Computed values

With DD-PBE0 on HSE06 geometries, we obtain for a Ca–In defect pair (CaGa–InGa) in alpha-GaN (charge +1, spin 1, about Cs symmetry, nucleus: Ga with 4 N at 1.93 to 1.95 Å, 4.67 Å from the atom with the most spin, mean of 2 alike) (remark: the sign means little, as η is near 1) a C_Q(⁶⁹Ga) of 4.92 MHz.
Calculations on an Al–Mg defect pair (AlGa–MgGa) in beta-Ga2O3 (charge 0, spin 1/2, on the Ga site with 6 O at a mean 2.00 Å and the Ga site with 6 O at a mean 2.00 Å, about C1 symmetry, nucleus: Ga with 4 O at 1.81 to 1.86 Å, 3.23 Å from the atom with the most spin) with DD-PBE0 on HSE06 geometries yield a C_Q(⁶⁹Ga) of 17.3 MHz and a Voronoi spin population of the atom of -0.002 electrons.